We ran DFT (r2SCAN) on GaP (F-43m) with C replacing 1.56% of the P atoms (3.9×10²⁰ cm⁻³) (periodic charge-neutral doping, pristine r2SCAN lattice constants, SOC not included) (remark: not checked against measurements) and found that its energy of the VBM above the Fermi level for the undoped host at the same hole concentration, assuming rigid bands is 0.137 eV and its D(E<sub>F</sub>) for rigid bands of the pure host at matched hole density is 4.3e+21 per eV per cm³.